Simulation summary

Calculations on the point defect Fe(i) in periclase (magnesium oxide) (charge +3, 5 unpaired electrons, no free-carrier scattering, 1e20 defects/cm³) with r²SCAN + T-matrix and Boltzmann transport (remark: this method missed its lab check on dopants that give free carriers; the defect's scattering is probably a little low; leaves out scattering by the defect's spin or reorientation) yield a mode-averaged phonon-defect scattering rate at ν = 2 THz of 370 ns⁻¹, a mode-averaged phonon-defect scattering rate at ν = 3 THz of 1100 ns⁻¹, a mode-averaged phonon-defect scattering rate at ν = 4 THz of 390 ns⁻¹, a mode-averaged phonon-defect scattering rate at ν = 6 THz of 330 ns⁻¹, a mode-averaged phonon-defect scattering rate at ν = 8 THz of 250 ns⁻¹ and a mode-averaged phonon-defect scattering rate at ν = 12 THz of 340 ns⁻¹. Calculations on Na on B's site in cubic BAs in F-43m (charge -2, Na relaxed off the site, like an interstitial beside a vacancy, no free-carrier scattering, 1e20 defects/cm³) with PBEsol (partly with r²SCAN force constants) + T-matrix and Boltzmann transport (remark: the same calculation in r2SCAN missed its lab check on dopants that give free carriers; from a small supercell, whose images affect the defect strongly; rough, as a distortion around the defect is nearly unstable) yield a mode-averaged phonon-defect scattering rate at ν = 1.5 THz of 4.5 ns⁻¹, a mode-averaged phonon-defect scattering rate at ν = 2 THz of 170 ns⁻¹, a mode-averaged phonon-defect scattering rate at ν = 3 THz of 160 ns⁻¹, a mode-averaged phonon-defect scattering rate at ν = 4 THz of 150 ns⁻¹, a mode-averaged phonon-defect scattering rate at ν = 6 THz of 96 ns⁻¹ and a mode-averaged phonon-defect scattering rate at ν = 8 THz of 91 ns⁻¹.